Crystal; Space group; Method; Lightness (L*); a* (CIELAB colour); CIELAB yellow-blue coordinate b*; CIELAB chroma C*
Ra2PdO4; I4/mmm, tetragonal; r²SCAN; 63; 4; 33; 33
HfNbS4; P2/m, monoclinic; r²SCAN+rVV10; 67; -5; 11; 12
ZrFe4In; F-43m; r²SCAN; 80; 3; 7; 7
HfPdAu; I4mm, tetragonal; r²SCAN; 70; -5; -5; 7